Calculated properties

With DD-r2SCAN, we obtain for interstitial Mo in monoclinic HfO2 in P21/c (net spin 1 μB at charge +1 and 0 μB at charge 0) (remark: the spin is unsure; the host also self-traps holes; such values missed their lab check) a free-to-bound emission linewidth at 0 K (hole capture in charge state 0) of 0.47 eV. Calculations on a Zn atom (neighbours O at 1.93, 1.98, 2.09 and 2.25 Å; nearest metal Zn at 2.87 Å; 1.9 Å from the defect) at an O vacancy (charge +1; the missing O was bonded to 1 In and 2 Zn; nearest metals Zn at 1.9 Å, In at 2.0 Å, Zn at 2.4 Å, Zn at 2.8 Å and In at 3.4 Å) in amorphous In-Ga-Zn oxide (In:Ga:Zn = 1:1:2) with LAK on r2SCAN geometries (remark: not checked against measurements; a learned potential made the glass; the isotropic part lacks core polarization; this form is never the stable one in HSE06) yield an isotropic ⁶⁷Zn hyperfine coupling constant of 55.6 MHz, a principal value of A(⁶⁷Zn) with the smallest magnitude of 47.7 MHz, a principal ⁶⁷Zn HFCC (middle in magnitude) of 52.4 MHz and a principal ⁶⁷Zn hyperfine coupling constant of largest magnitude of 66.6 MHz. Calculations on a surface Si atom (bonded to 4 Ni and Si, and to O of the adsorbate; 0.1 Å above the adsorbate-free surface's top heavy atom; one of 2 alike) beside intact adsorbed Mo(CO)6 on bare NiSi(010), in the setting Pnma, whose b is the shortest axis (coverage 0.89 per nm²) with r2SCAN ΔSCF on r2SCAN+rVV10 geometries (remark: its lab check passed, but had no case like this; the thin slab distorts; the surface is metastable, as it has a lower form; at best metastable, as a reacted form is lower; a bond of the surface opens) yield a Si 2p3/2 core-level binding energy relative to E_F (calibrated against one experimental peak) of 99.83 eV, a Si 2p3/2 CLS relative to the substrate component of 0.26 eV, a ΔBE_initial(Si 2p3/2) vs. substrate peak of 0.12 eV and a Si 2p3/2 core-level shift from the substrate line (final-state part only) of 0.14 eV. With r2SCAN-D4//ωB97X-D3(BJ), we obtain for gaseous RhMeCl⁻ (triplet, anion of: chloro(methyl)rhodium) (remark: the singlet is spin-contaminated, so the true gap is probably about twice this) an electronic energy of the singlet state with respect to the triplet state of 0.37 eV. With RPBE, we obtain for a single Ir adatom at an A-type step on Ir(111) with Sn in every other edge site (remark: the same calculation in r2SCAN+rVV10 missed its lab check on barriers; the adatom is metastable, as it's lower once it enters or rearranges the surface; the added element's arrangement is assumed) an activation energy for adatom hopping on the upper terrace of 0.359 eV, a step-edge diffusion barrier (hopping along the step's foot) of 1.091 eV, a step-descent barrier by hopping, from the upper step edge of 0.867 eV, an ESB for a descending hop (descent transition state relative to terrace transition state) of 0.443 eV, a step-descent barrier by exchange, from the upper step edge of 0.076 eV and an Ehrlich–Schwoebel barrier for exchange (step-descent saddle energy minus terrace saddle energy) of -0.349 eV. Calculations on the Σ67 (337)[1-10] symmetric tilt grain boundary in rock-salt TiN with RPBE (remark: not checked against measurements) yield a work of separation of 2.16 J/m². Calculations on the oxygen monovacancy (V_O) in B1 magnesium oxide (defects of charge +2 at 1 × 10²⁰ cm⁻³, no scattering by free electrons or holes) with r2SCAN + T-matrix and Boltzmann transport (remark: this method missed its lab check on dopants that give free carriers; the defect's scattering is probably a little low; a lower structure may have been missed; this charge state may not be the stable one) yield a LTC at 300 K with a 20 nm boundary MFP of 16.4 W/(m K), a LTC at 300 K with a 100 nm boundary MFP of 25.6 W/(m K) and a LTC at 300 K with a 1000 nm boundary MFP of 34.4 W/(m K). With r2SCAN, we obtain for S incorporated on the Si sublattice where Si-terminated CoSi2(111) meets N-terminated WC-type TaN(0001) in a coincidence lattice (solute replacing the most compressed Si atom, one per 0.86 nm², 7:12 surface-cell coincidence, 10.9° rotation, strain on TaN -2.2% and -2.2%) (remark: not checked against measurements; an idealized interface, with no sites tried inside the TaN; a lower structure may exist; the clean interface may be only metastable; the solute relaxes over 1 Å off that site) an energy of the segregated solute minus that of the solute on a substitutional site in bulk CoSi2 of 0.61 eV. Calculations on gaseous SnMe3(OSiMe3)⁻ (doublet, anion of: trimethyl(trimethylsiloxo)tin) with ωB97X-D3(BJ) (remark: the ion is at best metastable) yield a zero-point energy E_ZP of 5.992 eV. Calculations on substitutional N on the O site in amorphous Ga-Zn-O (Ga:Zn = 5:1) (Ga–O bond distances of 1.82, 1.84 and 1.95 Å at this oxygen site before the defect is introduced) with DD-PBE0 (remark: a learned potential made the glass; not checked against measurements, and a related check on crystals missed; one site in one model; may include the glass's own relaxation; includes a lasting rearrangement of the glass) yield an E_CBM - E(+1/-1) of 1.38 eV and an E(+1/-1) - E_VBM of 3.28 eV. With r2SCAN + T-matrix and Boltzmann transport, we obtain for a tungsten substitutional (W_{C}) in cubic diamond (carbon) (q = +1, 1 unpaired spin, defect density 1e20 cm⁻³, without phonon-carrier scattering) (remark: this method missed its lab check on dopants that give free carriers; leaves out scattering by the defect's spin or reorientation; rough, as its electronic state depends on the k-points; the force constants are rough) an average defect scattering rate of 4 THz phonons from the force-constant difference alone of 3.2 ns⁻¹, an average defect scattering rate of 6 THz phonons from the force-constant difference alone of 25 ns⁻¹, an average defect scattering rate of 8 THz phonons from the force-constant difference alone of 170 ns⁻¹, an average defect scattering rate of 12 THz phonons from the force-constant difference alone of 400 ns⁻¹, an average defect scattering rate of 16 THz phonons from the force-constant difference alone of 250 ns⁻¹ and an average defect scattering rate of 24 THz phonons from the force-constant difference alone of 130 ns⁻¹. With PBEsol with a finer k-mesh on r2SCAN+rVV10 geometries, we obtain for ferroelectric orthorhombic (Pca2_1) Hf0.5Zr0.5O2(001) sandwiched between IrAl(110) electrodes under short-circuit conditions (8 cation planes thick, ordered alloy, CsCl-type IrAl strained to fit the film, abrupt single-domain model, polarization counted from cubic fluorite, polarized from bottom to top, with one O moved from the film's outermost layer into the electrode at the bottom interface, one per 79 Å², neutral cell) (remark: not checked against measurements; an unfinished lab check has two electrodes in the wrong order) an energy with that O displaced into the electrode, relative to leaving it in place of 2.66 eV. Calculations on the reaction Al(C2H5)(hfac)* → Al(hfac)* + C2H5* on Al-terminated θ-CuAl2(001) (hfac: hexafluoroacetylacetonate) with harmonic transition-state theory on optB88-vdW//rev-vdW-DF2 (remark: the same calculation in rev-vdW-DF2 missed its lab check on barriers) yield a lg(k_fwd/s⁻¹) at 200 °C of 0.6, a lg(k_fwd/s⁻¹) at 300 °C of 2.7, a lg(k_fwd/s⁻¹) at 400 °C of 4.2 and a lg(k_rev/s⁻¹) at 300 °C, site-normalised, unit coverages of 10.0. With ωB97M-V//ωB97X-D3(BJ), we obtain for gaseous MoO2ClI (name: chloroiododioxomolybdenum) (remark: not checked against measurements) a VIE of 10.30 eV and an EA_adiab of 2.95 eV. With transition-state theory on optB88-vdW//r2SCAN+rVV10, we obtain for the reaction N-H* + Hf(NEtMe)4 → N-Hf(NEtMe)3* + HNEtMe (Hf(NEtMe)4 = tetrakis(ethylmethylamido)hafnium) at a full inhibitor layer of butanal (bound by butanal → C4H8O*; 0.9 per nm²) on a-Si3N4 with 4.3 NH2/nm² and 4.3 NH/nm² (in-plane cell area 1.16 nm², pressure of the gas 10 Pa) (remark: not checked against measurements; crowded by its periodic images; its edge-sharing tetrahedra may be unusually reactive; one patch of a glass that a learned potential made; the slab has a lower form; with estimated vibrations) an Arrhenius activation energy at 250 °C, relative to the adsorbed state of 0.60 eV and a log10 k_fwd (k_fwd in s⁻¹, adsorbed reactant) at 250 °C of 5.3. Calculations on the carbon–phosphorus complex (C_{O}–P_{Si}) in α-quartz silica (charge 0, spin 1/2, about C1 symmetry, nucleus: C with 1 P at 1.64 Å and 1 Si at 1.77 Å, part of the defect and with the most spin) with r2SCAN on HSE06 geometries yield a Voronoi spin population of the atom of 0.783 electrons. With ωB97X-D3(BJ), we obtain for the gas-phase reaction Si(CH3)2(N(CH3)2)2 + C6H5OH → Si(CH3)2(OC6H5)(N(CH3)2) + HN(CH3)2 (second reactant: a molecular model of a phenolic hydroxyl; surface modeled: an oxidised carbon mask, or a resist) a 298 K reaction entropy at 1 bar of -4.9 J/(mol K) and a ΔZPE of reaction of 2.5 kJ/mol. With ωB97M-V//ωB97X-D3(BJ), we obtain for the gas-phase dissociative electron attachment e⁻ + BMeF2 → BMeF⁻ + F (remark: not checked against measurements) a minimum energy thermochemically required for the reaction at 0 K of 7.03 eV. With B3LYP-D4/C-PCM with no outer waters, we obtain for [Cu(C2H3N3)(OH)]⁰(aq) (linear, singlet, ligand bound by 1 ring N, protonated at ring N; ligand, in any protonation state: 1,2,4-triazole) a Cu-N(ring) coordination bond length of 1.892 Å and a bond distance between copper and the hydroxyl oxygen of 1.842 Å. With RPBE on r2SCAN geometries, we obtain for substitutional nickel on the tantalum site (Ni_{Ta}) in tantalum nitride (TaN) in P-6m2 (remark: not checked against measurements) a defect formation energy of dissolved Ni, chemical potentials fixed by bulk Ni and bulk Ta of 3.16 eV. Calculations on an O atom (bonded to C, and to Cu of the surface) of intact adsorbed tBuCOOH on pristine Cu(111) (adsorbate coverage of 1.14 per nm²) with r2SCAN+rVV10 yield an internuclear distance of the oxygen-carbon bond of 1.23 Å, a bond length between adsorbate O and surface Cu of 2.07 Å and a height z (z = 0 at the top heavy atom of the adsorbate-free surface) of 2.1 Å. Calculations on the process e⁻ + Fe(NO)2 → Fe(NO) + NO⁻ (dissociative attachment, gas phase) with r2SCAN-D4//ωB97X-D3(BJ) (remark: not checked against measurements; a ground state's spin is unsure) yield a minimum energy thermochemically required for the reaction at 0 K of 2.52 eV. Calculations on a single F-for-O substitution in an amorphous oxide with cation composition In:Ga:Zn = 2:3:1 (O site, originally CN = 3 with r(O–Ga) = 1.85, 2.02 Å and r(O–In) = 2.09 Å) with r2SCAN (remark: a learned potential made the glass; not checked against measurements; one site in one model) yield an O vacancy filling energy relative to ½F2 (q = 0 empty, q = +1 filled, E_F at the CBM, negative if exothermic) of -4.86 eV and an O vacancy filling energy relative to ½F2 (q = +2 empty, q = +1 filled, E_F at the CBM, negative if exothermic) of -4.14 eV. Calculations on layered hexagonal GaN co-doped with 16.7 cat% Zn and 16.7 cat% Zr, held flat (relaxed lattice parameters and positions (zero stress), one Ga32Zn8Zr8N48 SQS, no configurational averaging) with r2SCAN+rVV10 yield an effective CN of Ga of 3.6, an average bond length of Ga of 1.961 Å, an effective CN of Zn of 3.6, an average bond length of Zn of 2.035 Å, an effective CN of Zr of 4.4 and an average bond length of Zr of 2.100 Å. With ωB97M-V//ωB97X-D3(BJ), we obtain for gaseous Se(SH) (name: (sulfanyl)selenium) a Se 4p contribution to the hole orbital after ionisation without geometry relaxation of 92 % and a root-mean-square radius of the orbital emptied on vertical ionisation of 1.5 Å. Calculations on the dissociation of adsorbed BH3 into adsorbed BH2 and H on (CH3)3CN-precovered Mo(110) (2.9 (CH3)3CN per nm²) (slab cell with a surface area of 1.75 nm²) with harmonic transition-state theory on optB88-vdW//rev-vdW-DF2 (remark: the same calculation in rev-vdW-DF2 missed its lab check on clean surfaces' barriers; the barrier may be too high, as the path starts above the reactants' lowest state; any barrier to entering the layer is left out) yield a log10(s_r) at 300 °C, with s_r the reactive sticking coefficient without blocking by the layer of 0.0. With ωB97X-D3(BJ), we obtain for the gas-phase protolysis CoCp(CO)2 + HCOOH → Co(HCOO)(CO)2 + CpH a Co–C interatomic distance for the bond that reacts in the first reactant of 2.06 Å, a first-reactant Mayer bond order for the Co–C bond that undergoes reaction of 2.08, a Hirshfeld partial charge on the Co atom of the first reactant of 0.00 e, a H–O bond length (reacting bond, second reactant) of 0.97 Å and a MBO of the reacting H–O bond in reactant 2 of 0.95. Calculations on the reaction [C4H10O3P]* + MoCl5 → Cl* + [C4H10O3P]MoCl4* at a full inhibitor layer of butylphosphonic acid (bound by BuPO3H2 → PC4H10O3* + ½ H2; 5.4 per nm²), less one molecule per cell, on bare W(110) (1.48 nm² cell, gas at 10 Pa) with transition-state theory on r2SCAN+rVV10 (remark: not checked against measurements; from a constrained structure, not a true saddle; the adsorbed precursor is ionized, so this holds only at about one per cell; the product can fall back, so it assumes a further step that takes 1 s; the reference layer relaxed to a lower form; the top may be a constrained point on the way into the layer; with estimated vibrations) yield a log10 of the site-normalised net rate (s⁻¹) at 250 °C, parallel reactions not considered of 4.1, a log10 of the site-normalised net rate (s⁻¹) at 400 °C, parallel reactions not considered of 3.3 and a log10 of the site-normalised net rate (s⁻¹) at 550 °C, parallel reactions not considered of 2.4. With HSE06, we obtain for a Si dangling bond (two O neighbors and one Si neighbor) near the interface between SiO2 and Si0.75Ge0.25(110) pseudomorphically strained to Si (a-SiO2 side of interface 1, d = 1.4 Å) (remark: one site in one model; this method missed its lab check) a thermodynamic charge transition level ε(+1/0) referenced to the Si0.75Ge0.25 valence band maximum of 0.35 eV. Calculations on the vacancy–hydrogen complex (V_{N}–H_{i}) in h-boron nitride in P6_3/mmc (at the measured lattice, charge +1, spin 1/2, about Cs symmetry, nucleus: N with 3 B at 1.42 to 1.45 Å, 3.04 Å from the atom with the most spin, mean of 2 alike) with PBEsol on HSE06 geometries (remark: this charge is never the stable one) yield an a_iso(¹⁴N) of 2.42 MHz, a ¹⁴N dipolar HFCC A_dip (A∥ = A_iso + 2A_dip) of 1.09 MHz, a quadrupolar coupling constant C_Q for nitrogen-14 of -0.36 MHz and a Voronoi spin population of the atom of 0.018 electrons. Calculations on migration of the oxygen interstitial in rhodium silicide (RhSi) in Pnma (at the highest-energy transition state for diffusion along [010], O coordinated by 2 Si) with r2SCAN (remark: rough, from a coarse k-mesh) yield a relaxation volume ΔV_rel of 10.6 Å^3. With r2SCAN+rVV10, we obtain for a lone V atom on a free-standing graphene membrane with a divacancy, 4 of its perimeter carbon atoms being replaced by O (at the relaxed adatom position) a QTAIM charge of V of 1.11 e and a shortest V–O distance d_min of 1.99 Å.